Simulation summary

Task: estimate the r²SCAN+rVV10 result for MgPNS2 in P21/c.
Answer: formation energy -0.88 eV per atom

Task: estimate the r²SCAN+rVV10 result for Ge2S3F2 in C2/c, monoclinic.
Answer: formation energy -1.16 eV per atom

Task: estimate the r²SCAN+rVV10 result for Sc2GeSe5 in C2/m, monoclinic.
Answer: formation energy -1.32 eV per atom

Q: What does r²SCAN+rVV10 give for Te2S in C2?
A: The formation energy is 0.02 eV per atom.

Q: What does r2SCAN give for Mg3MoN4 in C2, monoclinic?
A: The formation energy is -0.91 eV per atom.

As measured, NiB (Cmcm) has a formation enthalpy of -46.4 kJ/mol, or -0.24 eV/atom (orthorhombic, 298 K).
Task: estimate the r²SCAN+rVV10 result for nickel monoboride (NiB) in Cmcm, orthorhombic.
Answer: formation energy -0.26 eV per atom

Task: estimate the r²SCAN+rVV10 result for Rb3SbTe4 in R3c, rhombohedral (NSP calculation).
Answer: formation energy -0.81 eV per atom

Q: What does r2SCAN give for Mn2In in I4/mmm, tetragonal?
A: The formation energy is -0.02 eV per atom.

Task: estimate the r2SCAN result for Nb5N4 in Cm, monoclinic.
Answer: formation energy -1.16 eV per atom

Task: estimate the r2SCAN result for Ti2SiN4 in Fd-3m.
Answer: formation energy -1.40 eV per atom

Task: estimate the HSE06 result for orthorhombic Ru2Ge3.
Answer: formation energy -0.50 eV per atom

Task: estimate the r²SCAN+U result for T′-lanthanum cuprate in I4/mmm, tetragonal.
Answer: formation energy -2.95 eV per atom

Q: What does r2SCAN give for GdSc3O6 in P21/m?
A: The formation energy is -3.79 eV per atom.

Task: estimate the r2SCAN result for BaYGe2 in P21/c (no spin).
Answer: formation energy -0.79 eV per atom

Q: What does r2SCAN give for MnGaB in Cmcm, orthorhombic?
A: The formation energy is -0.15 eV per atom.

Q: What does r2SCAN give for Fe3Al2 in I4_1/amd, tetragonal?
A: The formation energy is -0.18 eV per atom.

Q: What does r²SCAN+rVV10 give for ScInS2 in P2_1/m, monoclinic?
A: The formation energy is -1.52 eV per atom.

Task: estimate the r2SCAN result for InBH4 in Cmcm, orthorhombic.
Answer: formation energy 0.01 eV per atom

Task: estimate the r2SCAN result for BaSrY2S5 in Pbam, orthorhombic.
Answer: formation energy -2.43 eV per atom

Task: estimate the r²SCAN+U result for ZrTi2O5 in C2/c, monoclinic.
Answer: formation energy -3.36 eV per atom

Q: What does r2SCAN give for Fe3Pd3Pt2 in C222?
A: The formation energy is -0.23 eV per atom.

Q: What does r2SCAN give for Hf3Ti4Fe16In in P-43m, cubic?
A: The formation energy is -0.21 eV per atom.

Q: What does r²SCAN+rVV10 give for AgCuGeSe3 in Cc, monoclinic (NSP calculation)?
A: The formation energy is -0.24 eV per atom.

In experiments on BaC2 (I4/mmm), the formation enthalpy is -18 kcal/mol (298 K).
Q: What does r2SCAN give for barium carbide (BaC2) in Cmmm, orthorhombic?
A: The formation energy is 0.00 eV per atom.

Task: estimate the r2SCAN result for GaNbO4 in I41/a.
Answer: formation energy -2.53 eV per atom

Q: What does r²SCAN+rVV10 give for VSnAs2 in P21?
A: The formation energy is -0.32 eV per atom.

Task: estimate the r2SCAN result for Sc3B4C in R-3m.
Answer: formation energy -0.78 eV per atom

Q: What does r²SCAN+rVV10 give for Ca5Bi6NiO12Cl6 in Amm2, orthorhombic?
A: The formation energy is -2.11 eV per atom.

Task: estimate the r²SCAN+U result for Mg6Ni3Fe2O12 in C2, monoclinic.
Answer: formation energy -2.26 eV per atom

Q: What does r2SCAN give for Y2PtO5 in P3m1, trigonal?
A: The formation energy is -2.63 eV per atom.

Q: What does r2SCAN give for Mo2FeCoIrPt3 in P4mm, tetragonal?
A: The formation energy is -0.25 eV per atom.

Task: estimate the r²SCAN+rVV10 result for zirconyl carbonate (ZrO(CO3)) in C2/m, monoclinic.
Answer: formation energy -2.54 eV per atom